First-principles data

Compound  Space group  Case  Method  Remark  Result
NpGa6  P4/mmm, No. 123  -  GGA-PBEsol  doubtful: differences from other cells or methods may come from unequal k-meshes, smearings or other settings  maximum site-projected spin moment 4.795 Bohr magnetons
FeBi2O6  Pnnm, No. 58  at 5 GPa  HSE06 hybrid DFT  -  maximum site-projected spin moment 2.043 Bohr magnetons
CoCrS2Br2  -  2D slab, +1% uniaxial strain along a shortest lattice vector  DFT-LDA  -  maximum site-projected spin moment 2.631 Bohr magnetons
H4CoO2Br2  C2/m  -  HSE06 hybrid DFT  -  maximum site-projected spin moment 2.675 Bohr magnetons
manganous pyrophosphate (Mn2P2O7)  P21/c, No. 14  -  HSE06 hybrid DFT  -  maximum site-projected spin moment 4.624 Bohr magnetons
HfCrRuAl  F-43m  -  rSCAN  -  maximum site-projected spin moment 3.247 Bohr magnetons
C16H28CuN2O2  C2/c, No. 15  -  CAM-B3LYP  -  maximum site-projected spin moment 0.704 Bohr magnetons
Er-211 (BaEr2CuO5)  Immm, No. 71  -  GGA-PBEsol  -  maximum site-projected spin moment 2.846 Bohr magnetons
MnZn3Te4  R3m  spins 120° spiral  GGA-PBEsol  -  maximum site-projected spin moment 4.119 Bohr magnetons; energy relative to the ferromagnetically initialized state -21.96 meV per Mn atom
MgMnMo2O8  P2, No. 3  +0.5% biaxial strain in the (010) plane  mTASK  -  maximum site-projected spin moment 4.619 Bohr magnetons
CaNiO  P42/mmc, No. 131  on the lattice of CaNiN  r2SCAN meta-GGA  -  maximum site-projected spin moment 0.000 Bohr magnetons; ν (Hill average) 0.291; speed of sound (longitudinal, polycrystalline) 6.349 km/s; v_t (polycrystal) 3.444 km/s; Debye temperature Θ_D from the average sound velocity 468.2 K
Na2LiMnH6  P-3m1, No. 164  -  HSE06 hybrid DFT  -  maximum site-projected spin moment 1.698 Bohr magnetons